Simulation summary

Crystal & System & Theory & Remark & Result \\
\hline
molecule of O2 occupying an interstice of the amorphous InGaZnO4 network & mean over sites beside voids & DD-PBE0 & a learned potential made the glass; not checked against measurements; it may sooner change its charge at most sites; a lower hop is often missed; one hop doesn't show how mobile it is; the sites that gave a value needn't be typical & lowest single-hop diffusion barrier for O2 (q = 0) 1.91 eV \\
interstitial O in amorphous In-Ga-Zn oxide (In:Ga:Zn = 3:2:1) & mean over sites & HSE06 (relaxed in HSE06) & a learned potential made the glass; not checked against measurements; it may sooner change its charge at some sites; a lower hop is often missed & lowest single-hop barrier (charge -2, the spare oxide ion moves on) 0.78 eV \\
oxygen vacancy in amorphous In–W–O (In:W = 5:1) & average over sites & HSE06 (relaxed in HSE06) & a learned potential made the glass; not checked against measurements & lowest single-hop vacancy migration barrier, charge +2 0.63 eV \\
hydrogen interstitial defect in amorphous In-Hf-Zn oxide of metal composition In:Hf:Zn = 3:1:2 & average over sites & HSE06 (relaxed in HSE06) & a learned potential made the glass; not checked against measurements & lowest single-step proton hopping barrier between O atoms, charge state +1 0.67 eV \\
O vacancy occupied by a single H atom in amorphous In2O3, 150-atom cells & average over sites & DD-PBE0 & a learned potential made the glass; not checked against measurements; only 5 of 12 sites gave a value; in r2SCAN it would probably ionise first at some sites & ΔE‡ of the lowest-barrier hop from H on metal to hydroxyl, defect charge +1 1.10 eV \\
chlorine interstitial defect in amorphous In-Ga-Zn oxide of metal composition In:Ga:Zn = 3:1:1 & average over sites & HSE06 hybrid DFT & a learned potential made the glass; not checked against measurements; a lower hop is often missed; one hop doesn't show how mobile it is & lowest energy barrier for one Cl jump between sites at charge state -1 1.03 eV \\
interstitial hydrogen in amorphous tin zinc oxide (Sn:Zn = 1:2) & average over sites & DD-PBE0 & a learned potential made the glass; not checked against measurements; only 6 of 18 sites gave a value; in r2SCAN it would probably ionise first at some sites & ΔE‡ of the lowest-barrier hop from H on metal to hydroxyl, defect charge -1 0.90 eV \\
oxygen interstitial defect in amorphous In-Ga-Zn oxide of metal composition In:Ga:Zn = 5:1:3 & average over sites & r2SCAN meta-GGA & a learned potential made the glass; not checked against measurements; it may sooner change its charge at most sites; a lower hop is often missed & lowest single-hop barrier (charge -2, the spare oxide ion moves on) 0.93 eV; lowest single-hop barrier (charge 0, the O-O bond passes to another pair of O) 1.03 eV \\